SbF5 (C2/c) by HSE06 -> calculated Eg 5.97 eV
Ag10Al2Ca (C2/m) by r²SCAN -> calculated Eg 0.00 eV
La2O7Pd2 (Fd-3m) by DD-r2SCANH with spin-orbit coupling -> calculated Eg 1.79 eV
BCaGaO4 (Ccc2) by DD-r2SCANH with spin-orbit coupling -> calculated Eg 7.98 eV
c-HfO2, start: HSE06 by G0W0 from HSE06 with spin-orbit coupling -> calculated Eg 6.24 eV [expt.: HfO2 (amorphous): band gap = 5.7 eV (electron energy loss spectroscopy)]
AlAuCd2S4 (Fmm2) by DD-RSH-CAM with spin-orbit coupling -> calculated Eg 2.90 eV
NdBiO4 (C2/c) by r²SCAN (remark: 4f levels left out) -> calculated Eg 1.30 eV
Cd4O14Te4 (P-1) by HSE06 -> calculated Eg 3.73 eV
S4SnSr2 (Ama2), start: r²SCAN by GW (G0W0 from r2SCAN) -> calculated Eg 4.18 eV
BaF10Te2 (C2/c) by an optimally tuned hybrid with spin-orbit coupling -> calculated Eg 8.83 eV
Ca3O4Sr (Pm-3m) by DD-r2SCANH with spin-orbit coupling -> calculated Eg 6.38 eV
Cd11MgS16Zn4 (I-42m) by r2SCANh -> calculated Eg 2.47 eV